Computed values

| Compound | Space group | Case | Theory | Remark | Result |
|---|---|---|---|---|---|
| elemental silicon (Si) | - | Ge–C complex (Ge_Si–Cᵢ), charge -1, spin 1/2, about Cs symmetry, nucleus: Si with 4 Si at 2.32 to 2.36 Å, 3.69 Å from the atom with the most spin, mean of 2 alike | PBEsol on HSE06 geometries | - | Voronoi spin population of the atom 0.025 electrons |
| ferroelectric orthorhombic hafnium(IV) oxide | - | substitutional F on the O site (F_O), charge 0, spin 1/2, on the O site with 3 Hf at a mean 2.10 Å, about C1 symmetry, nucleus: Hf with 7 O at 2.03 to 2.27 Å, 5.77 Å from the atom with the most spin | DFT-HSE06 | this charge is never the stable one; the electron may be partly the host's own | Voronoi spin population of the atom 0.004 electrons; d-projected spin magnetization within the atom's PAW sphere 0.003 electrons |
| 4H-SiC | P63mc | B on C's site, 4H polytype, charge +1, spin 1, on the quasi-cubic site of C, about Cs symmetry, nucleus: Si with 4 C at 1.88 to 1.90 Å, 3.21 Å from the atom with the most spin | PBEsol on HSE06 geometries | the ground state is unsure | Voronoi spin population of the atom 0.009 electrons |
| alpha-aluminum(III) oxide | R3̄c | F–vacancy complex (F_O–Vac_O), charge 0, spin 1/2, about C1 symmetry, nucleus: Al with 4 O at 1.84 to 1.97 Å and 1 F at 2.07 Å, 2.62 Å from the atom with the most spin | DD-PBE0 on HSE06 geometries | - | Voronoi spin population of the atom 0.234 electrons |
| monoclinic ZrO2 | P21/c | Cu on Zr's site, charge 0, spin 1/2, about C1 symmetry, nucleus: Zr with 7 O at 2.08 to 2.18 Å, 2.08 Å from the atom with the most spin | DD-PBE0 on HSE06 geometries | - | Voronoi spin population of the atom -0.019 electrons |
| indium gallium zinc oxide (InGaZnO₄) | P2/m | Si–Zn complex (Si_Ga–Zn_Ga), Ga and Zn ordered in rows, charge +1, spin 1/2, about C1 symmetry, nucleus: Si with 4 O at 1.64 to 1.68 Å, part of the defect, 5.18 Å from the atom with the most spin | DFT-HSE06 | - | Voronoi spin population of the atom 0.000 electrons |
| α-quartz silicon(IV) oxide | P3₂21 | N–N complex (N_O–N_O), charge -1, spin 1/2, about C1 symmetry, nucleus: Si with 2 N at 1.64 to 1.67 Å and 2 O at 1.65 Å, 1.67 Å from the atom with the most spin | DFT-HSE06 | HSE06, which gave the structure, may spread the hole too far | Voronoi spin population of the atom -0.018 electrons; s-projected spin magnetization within the atom's PAW sphere -0.005 electrons; local p-channel spin population (PAW-sphere projection) -0.014 electrons; d-projected spin magnetization within the atom's PAW sphere 0.004 electrons |
| zinc-blende GaP | F-43m | O on P's site, charge 0, spin 1/2, about C3v symmetry, nucleus: Ga with 1 O at 2.00 Å and 3 P at 2.36 to 2.40 Å, 3.74 Å from the atom with the most spin, mean of 3 alike | DD-PBE0 on HSE06 geometries | - | Voronoi spin population of the atom 0.034 electrons |
| beta-trisilicon tetranitride | - | substitutional Y on the Si site (Y_Si), charge 0, spin 1/2, about Cs symmetry, nucleus: Si with 4 N at 1.70 to 1.73 Å, 1.73 Å from the atom with the most spin | r²SCAN on HSE06 geometries | - | Voronoi spin population of the atom 0.003 electrons |
| gallium monoarsenide (GaAs) | - | Ga vacancy defect (Vac_Ga), charge -2, spin 1/2, about C3v symmetry, nucleus: Ga with 4 As at 2.43 to 2.48 Å, 4.61 Å from the atom with the most spin, mean of 6 alike | r²SCAN on HSE06 geometries | sensitive to the k-mesh | Voronoi spin population of the atom 0.000 electrons |
| hafnium zirconate (HfZrO₄) | Pc | oxygen–zirconium divacancy (Vac_O–Vac_Zr), polar orthorhombic phase, Hf and Zr in alternate (001) planes, charge -3, spin 1/2, on the O site with 1 Hf and 2 Zr at a mean 2.11 Å, about C1 symmetry, nucleus: Hf with 6 O at 2.02 to 2.22 Å, 3.53 Å from the atom with the most spin | r²SCAN on HSE06 geometries | - | Voronoi spin population of the atom 0.292 electrons |
| rutile titanium(IV) oxide | - | substitutional Cu on the Ti site (Cu_Ti), charge -2, spin 1/2, about C2h symmetry, nucleus: Ti with 6 O at 1.85 to 2.12 Å, 3.44 Å from the atom with the most spin, mean of 2 alike | DD-PBE0 on HSE06 geometries | - | Voronoi spin population of the atom 0.010 electrons |